First-principles data

At the HSE06 level, the Sr–Ta complex (Sr_Hf–Ta_Hf) in HfO2 (Pca21, #29) (charge 0, spin 1/2, about C1 symmetry, nucleus: Hf with 7 O at 2.01 to 2.31 Å, 2.08 Å from the atom with the most spin) (remark: this charge is never the stable one; the electron may be partly the host's own; the isotropic part lacks core polarization) shows an isotropic hyperfine coupling constant of ¹⁷⁷Hf of -25.2 MHz and a ¹⁷⁷Hf anisotropic hyperfine parameter b (A∥ = a + 2b) of -0.95 MHz.